First-principles data

- baddeleyite-type hafnium oxide, Zr$_\text{Hf}$–Cu$_\text{i}$, charge -1, atom: Cu with 4 O at 1.95 to 2.38 Å, 4 Hf at 2.54 to 2.81 Å and 1 Zr at 2.58 Å, part of the defect: HSE06 ΔSCF on r2SCAN geometries (remark: such values missed their lab check, which had only other elements) Cu 2p binding energy minus that of copper substituting for hafnium in charge state -3 2.40 eV